Calculated properties

According to HSE, BaMnS3 (space group P63/mmc) has an electronic permittivity of 8.76, a refractive index of 2.96, a birefringence of 0.808, a reflectance below the gap of 0.245 and an electronic polarisability of 19.2 Å³ per formula unit. At the r2SCAN and r2SCAN+rVV10 level, TlDyS2 (space group R-3m) shows an electronic permittivity of 6.69, an ionic permittivity of 15.2, a refractive index of 2.59, a birefringence of 0.114, a reflectance below the gap of 0.196 and an electronic polarisability of 16.0 Å³ per formula unit. At the HSE level, NaCu(IO3)3 (space group P-1) shows an electronic permittivity of 3.58, a refractive index of 1.89, a birefringence of 0.107, a reflectance below the gap of 0.095 and an electronic polarisability of 23.0 Å³ per formula unit. At the HSE level, Gd3NiAlS7 (space group P63) shows an electronic permittivity of 6.43, a refractive index of 2.54, a birefringence of 0.025, a reflectance below the gap of 0.189 and an electronic polarisability of 38.3 Å³ per formula unit. At the HSE level, NaLiYb2F8 (space group Cmcm) shows an electronic permittivity of 2.18, a refractive index of 1.48, a birefringence of 0.005, a reflectance below the gap of 0.037 and an electronic polarisability of 9.90 Å³ per formula unit. According to r²SCAN, Ti2O(PO4)2 (space group P-1) has an electronic permittivity of 3.09, an ionic permittivity of 5.88, a refractive index of 1.76, a birefringence of 0.125, a reflectance below the gap of 0.076 and an electronic polarisability of 19.5 Å³ per formula unit. At the HSE level, Sr2BiSbO6 (space group C2/m) shows an electronic permittivity of 4.39, a refractive index of 2.10, a birefringence of 0.049, a reflectance below the gap of 0.125 and an electronic polarisability of 18.7 Å³ per formula unit. At the r2SCAN+U and HSE06 level, Co2PdRhO6 (space group R3) shows an electronic permittivity of 10.7, an ionic permittivity of 2.92, a refractive index of 3.27, a birefringence of 0.227, a reflectance below the gap of 0.282 and an electronic polarisability of 18.2 Å³ per formula unit. According to HSE, LaScTeO6 (space group P-31c) has an electronic permittivity of 3.54, a refractive index of 1.88, a birefringence of 0.089, a reflectance below the gap of 0.094 and an electronic polarisability of 13.9 Å³ per formula unit. At the r2SCAN+U and HSE06 level, FeGa2(PO4)3 (space group C2) shows an electronic permittivity of 2.68, an ionic permittivity of 3.10, a refractive index of 1.64, a birefringence of 0.047, a reflectance below the gap of 0.058 and an electronic polarisability of 20.3 Å³ per formula unit. According to HSE, orthorhombic BaTiO3 has an electronic permittivity of 4.88, a refractive index of 2.21, a birefringence of 0.111, a reflectance below the gap of 0.142 and an electronic polarisability of 8.77 Å³ per formula unit. In the lab, it shows a refractive index of 2.395 (orthorhombic, at 589 nm, least principal value) and a size of the birefringence of 0.115 (orthorhombic, single crystal, 273 K, n_a - n_b, orthorhombic axes, a polar). In the lab, BaTiO3 (P4mm) shows an electronic permittivity of 5.4. At the HSE level, LiF shows an electronic permittivity of 1.97, a refractive index of 1.40, a birefringence of 0.000, a reflectance below the gap of 0.028 and an electronic polarisability of 0.92 Å³ per formula unit. In the lab, LiF (Fm-3m) shows an electronic permittivity of 1.93 (290 K) and a refractive index of 1.394. At the r2SCAN+U and HSE06 level, CoSb2O6 (space group P42/mnm) shows an electronic permittivity of 4.10, an ionic permittivity of 6.29, a refractive index of 2.03, a birefringence of 0.102, a reflectance below the gap of 0.115 and an electronic polarisability of 12.3 Å³ per formula unit. At the HSE level, LiReO2F4 (space group P-421m) shows an electronic permittivity of 2.54, a refractive index of 1.59, a birefringence of 0.001, a reflectance below the gap of 0.052 and an electronic polarisability of 7.65 Å³ per formula unit. At the HSE level, Ba2MnGe2O7 (space group P-421m) shows an electronic permittivity of 3.00, a refractive index of 1.73, a birefringence of 0.001, a reflectance below the gap of 0.072 and an electronic polarisability of 19.2 Å³ per formula unit. According to HSE, BaF2 (space group P63/mmc) has an electronic permittivity of 2.51, a refractive index of 1.58, a birefringence of 0.046, a reflectance below the gap of 0.051 and an electronic polarisability of 4.02 Å³ per formula unit. When BaF2 (Fm-3m) is measured, the electronic permittivity is 2.09 and the refractive index is 1.49 (at 325 nm). At the r²SCAN level, KLi6TaO6 (space group R-3m) shows an electronic permittivity of 3.19, an ionic permittivity of 7.87, a refractive index of 1.79, a birefringence of 0.030, a reflectance below the gap of 0.080 and an electronic polarisability of 14.0 Å³ per formula unit. At the HSE level, In2S3 (space group Cc) shows an electronic permittivity of 5.35, a refractive index of 2.31, a birefringence of 0.037, a reflectance below the gap of 0.157 and an electronic polarisability of 18.3 Å³ per formula unit. Experiment gives In2S3 (I41/amd) an electronic permittivity of 6.5. Experiment gives In2S3 (γ, P-3m1) a refractive index of 2.84 (300 K, Sb-doped). At the HSE level, Ba2RhTaO6 (space group P63/mmc) shows an electronic permittivity of 4.90, a refractive index of 2.21, a birefringence of 0.090, a reflectance below the gap of 0.142 and an electronic polarisability of 18.6 Å³ per formula unit. At the r2SCAN+U and HSE06 level, InVF3 (space group Pm-3m) shows an electronic permittivity of 3.55, a refractive index of 1.88, a birefringence of 0.000, a reflectance below the gap of 0.094, an electronic polarisability of 8.05 Å³ per formula unit and a highest polar longitudinal frequency of 499 cm-1. According to r2SCAN and HSE06, MnC4N6 (space group Pnnm) has an electronic permittivity of 2.70, an ionic permittivity of 1.96, a refractive index of 1.64, a birefringence of 0.455, a reflectance below the gap of 0.059 and an electronic polarisability of 14.7 Å³ per formula unit. At the HSE level, K3SiTe3 (space group C2/m) shows an electronic permittivity of 4.46, a refractive index of 2.11, a birefringence of 0.087, a reflectance below the gap of 0.128 and an electronic polarisability of 32.7 Å³ per formula unit. According to HSE, K3NpO4(OH)2·2H2O (space group P21/c) has an electronic permittivity of 2.58, a refractive index of 1.61, a birefringence of 0.057, a reflectance below the gap of 0.054 and an electronic polarisability of 18.0 Å³ per formula unit. At the r²SCAN level, BiGeSbO6 (space group P312) shows an electronic permittivity of 4.63, an ionic permittivity of 20.0, a refractive index of 2.15, a birefringence of 0.000, a reflectance below the gap of 0.134 and an electronic polarisability of 15.0 Å³ per formula unit. At the r2SCAN and r2SCAN+rVV10 level, MgHg2CdSe4 (space group I-42m) shows an electronic permittivity of 7.71, an ionic permittivity of 7.42, a refractive index of 2.78, a birefringence of 0.066, a reflectance below the gap of 0.221 and an electronic polarisability of 37.0 Å³ per formula unit. At the r²SCAN level, InZr3F15 (space group R-3c) shows an electronic permittivity of 2.63, an ionic permittivity of 7.00, a refractive index of 1.62, a birefringence of 0.000, a reflectance below the gap of 0.056 and an electronic polarisability of 19.8 Å³ per formula unit. At the r²SCAN level, BaGaF5 (space group P212121) shows an electronic permittivity of 2.33, an ionic permittivity of 6.68, a refractive index of 1.53, a birefringence of 0.019, a reflectance below the gap of 0.044 and an electronic polarisability of 7.16 Å³ per formula unit. At the r²SCAN level, La2Cu2O2TeSe (space group P4mm) shows an electronic permittivity of 7.58, an ionic permittivity of 12.0, a refractive index of 2.75, a birefringence of 0.209, a reflectance below the gap of 0.218 and an electronic polarisability of 25.3 Å³ per formula unit. At the r2SCAN and r2SCAN+rVV10 level, cubic CsPbCl3 (space group Pm-3m) shows an electronic permittivity of 3.63, a refractive index of 1.90, a birefringence of 0.000, a reflectance below the gap of 0.097, an electronic polarisability of 19.9 Å³ per formula unit and a highest polar longitudinal frequency of 241 cm-1. At the HSE level, K3NaRu2O8 (space group C2/c) shows an electronic permittivity of 2.88, a refractive index of 1.70, a birefringence of 0.023, a reflectance below the gap of 0.067 and an electronic polarisability of 21.2 Å³ per formula unit. According to HSE, Fe3Al2Si3O12 (space group Cc) has an electronic permittivity of 3.31, a refractive index of 1.82, a birefringence of 0.000, a reflectance below the gap of 0.084 and an electronic polarisability of 19.9 Å³ per formula unit. In experiments on Fe3Al2Si3O12 (almandine garnet, Ia-3d), the refractive index is 1.83 (at 589 nm, cubic). At the HSE level, CoTa2F12 (space group P-1) shows an electronic permittivity of 2.27, a refractive index of 1.51, a birefringence of 0.008, a reflectance below the gap of 0.041 and an electronic polarisability of 13.9 Å³ per formula unit.